Calculated properties

According to optB88-vdW//rev-vdW-DF2, the surface reaction HBr_ads + O_ads → OH_ads + Br_ads on Mo(111) (remark: not checked against measurements) has a ΔE of reaction with adsorbates at infinite separation of -1.90 eV.
At the rev-vdW-DF2//r2SCAN+rVV10 level, the reaction Hf(MeCp)2Me(OMe) → C14H19HfO* + H* (by C-H scission; Hf(MeCp)2Me(OMe) = methoxo(methyl)bis(methylcyclopentadienyl)hafnium) at a full inhibitor layer of aniline (bound by aniline → C6H6N* + ½ H2; 1.9 per nm²), less one molecule per cell, on bare (0001) face of ruthenium (simulation cell cross-section 1.57 nm²) (remark: not checked against measurements; other bonds change too) shows a reaction energy before product desorption, relative to the separated reactants of -1.93 eV.